Simulation summary

* tetragonal (P42/nmc) ZrO2 with N on 1.56% and F on 1.56% of the anion sites, unstrained Zr32O62NF supercell: HSE06 on r²SCAN+rVV10 geometries (remark: the same calculation in r2SCAN+rVV10 missed its lab check) energy relative to the polar Pca21 phase 36.6 meV per formula unit
* hydroxylated α-cristobalite SiO2(101) (single silanols, 4.9 OH/nm²), band of the Si-O stretch of OH bonded to Si (mixed with the motion of the slab's own bonds; the higher in wavenumber of 2 such; one mode per cell) at the reacting site before the step O-MoCl4* + H2O → O-MoCl3(OH)* + HCl (earlier: MoCl5 binds at O-H and loses Cl as HCl), 1.6 nm² surface cell: rev-vdW-DF2 mean length of the stretching bonds 1.636 Å
* a-SrTiO3, reaction Sr-O + H2 → Sr-H + H-O of one molecule with one Sr-O bond, 2.47 Å bond (low-product choice), Sr attacked with 8 O neighbours, leaving O with 1 Ti and 2 Sr neighbours at 102° and 117° to the bond: PBE0-D3(BJ) on r²SCAN+rVV10 geometries (remark: a learned potential made the glass; reducing the cations instead may be far more favourable; the attacked bond doesn't fully break; a higher saddle may lie on the way) theoretical gap of the cell at Γ (at the transition state) 5.60 eV
* AlN(0001), with three F for every four top Al atoms, N atom (bonded to 2 C and Hf, and to Al of the surface; one of 2 alike) of intact adsorbed Hf(NMe2)4, coverage 1.00 per nm²: HSE06 ΔSCF on r²SCAN+rVV10 geometries (remark: its lab check passed, but had no case like this; the slab has an unscreened polarization field; partly dissociated, with a bond stretched by over 18%; the slab's own field lowers the top's lines by roughly 0.55 eV against the substrate's; a bond of the surface opens) core-level N 1s binding energy (from the vacuum level of the adsorbate-free surface, calibrated to one measured line) 404.73 eV, core-level N 1s binding-energy shift (relative to the substrate's own line) 1.25 eV
* alpha-Al2O3, complex formed by a C substitutional on O and a Mg substitutional on Al (C_O–Mg_Al), ground-state structure at each charge state q: DD-r²SCAN (remark: not checked against measurements) relaxation volume (charge -1, Fermi level at the valence band top) 9.9 Å³, relaxation volume (charge -1, Fermi level at the conduction band bottom) 1.8 Å³
* an O vacancy near the interface of Al2O3 on Si(001), 1.0 Å into the amorphous Al2O3 from interface 2, the lower (001) face of Si against Al2O3, at a site bonded to 2 Al + 1 Si: TASK (remark: one site in one model; one charge is only metastable; a lower structure may be missing; the same calculation in HSE06 missed its lab check) transition level above valence band of Si (+2/+1) -0.29 eV
* amorphous SiBCN with 8% H (modelled as Si28B24N54C8H10), reaction Si-C + CH3OH → Si-OCH3 + H-C of one molecule with one Si-C bond, at one 1.9 Å bond picked as typical, with the attacked Si bonded to 2 N and 2 C, and the leaving C to 2 B and 2 Si at angles of 95°, 115° and 130° to the bond: PBE0-D3(BJ) on r²SCAN+rVV10 geometries (remark: the glass is a bond-switching model; this glass's gap and easiest reactions may be those of defects; the attacked bond doesn't fully break) theoretical gap of the cell at Γ (at the transition state) 4.08 eV, theoretical gap of the cell at Γ (in the product) 3.94 eV
* a single Pd adatom at a B step (with a triangular microfacet) of Rh(111): transition-state theory on PBEsol (remark: the same calculation in r2SCAN+rVV10 missed its lab check on barriers) rate per path of hopping on the terrace (25 °C) 5.4e+09 s⁻¹, rate per path of hopping on the terrace (100 °C) 1.7e+10 s⁻¹, rate per path of hopping on the terrace (250 °C) 6.4e+10 s⁻¹
* ferroelectric orthorhombic HfO2, complex formed by a Ti substitutional on Hf and an interstitial H atom (Ti_Hf–H_i), charge +1, C1 symmetry, local vibrational mode: the 3rd highest of 3, a bend or wag of H across its bond to O: RPBE at r²SCAN's lattice harmonic wavenumber 832 cm-1
* cubic Y2O3 (Ia-3), Hf on Y's site, on the Y site with 6 O neighbours at a mean 2.28 Å, net spin 1 μB at charge 0 and 0 μB at charge -1, in a metastable form at charge 0: HISS (remark: a lower electronic state was found; such barriers missed their lab check, and real ones can be far lower) classical capture barrier from the configuration-coordinate curves (electron capture at charge 0) 0.16 eV, Marcus capture barrier (electron capture at charge 0) 0.14 eV
* clean Ge(100)-p(2×2) with buckled dimers, surface Ge atom (bonded to 3 Ge, and to N of the adsorbate; 0.3 Å below the adsorbate-free surface's top heavy atom) beside the adsorbed product of the step SiH3(NiPr2) → SiH3* + NiPr2*, θ = 0.78 nm⁻²: r²SCAN ΔSCF on r²SCAN+rVV10 geometries (remark: its lab check passed, but had no case like this; a 3p hole stands in for the 3d one; the product may have lower forms) core-level Ge 3d5/2 binding energy (from the vacuum level of the adsorbate-free surface, calibrated to one measured line) 34.22 eV, core-level Ge 3d5/2 binding-energy shift (relative to the substrate's own line) 0.42 eV, initial-state part of the Ge 3d5/2 shift (relative to the substrate's own line) 0.23 eV, final-state (screening) part of the Ge 3d5/2 shift (relative to the substrate's own line) 0.19 eV
* unmodified (001) face of monoclinic-phase WO3, etch step HF(g) → F (on 1 W) + H (on 1 O) (HF splitting its H-F bond, starting over W and O), 1.08 nm² supercell: RPBE//r²SCAN+rVV10 (remark: not checked against measurements) activation barrier (from the adsorbed state) 0.23 eV, transition-state energy (relative to the separated reactants) 0.10 eV, overall barrier (largest rise from any state to a later one) 0.26 eV